When a germanium substitutional on aluminum next to a magnesium substitutional on aluminum in wurtzite aluminum nitride (P6₃mc, hexagonal) (charge +1, spin 1/2, about Cs symmetry, nucleus: Al with 4 N at 1.89 Å, 2.86 Å from the atom with the most spin) is calculated with hybrid DFT (HSE06) (remark: the isotropic part lacks core polarization), the ²⁷Al isotropic hyperfine coupling constant is 9.19 MHz and the ²⁷Al dipolar hyperfine coupling b (A_∥ = a_iso + 2b) is 0.43 MHz.

We ran hybrid DFT (HSE06) on a calcium substitutional on aluminum next to a nitrogen substitutional on oxygen in alpha-aluminum oxide (charge -1, spin 1/2, about C1 symmetry, nucleus: Al with 1 N at 1.86 Å and 5 O at 1.87 to 2.01 Å, 1.86 Å from the atom with the most spin) (remark: the isotropic part lacks core polarization) and found that its ²⁷Al isotropic hyperfine coupling constant is -34.3 MHz and its ²⁷Al dipolar hyperfine coupling b (A_∥ = a_iso + 2b) is 0.78 MHz.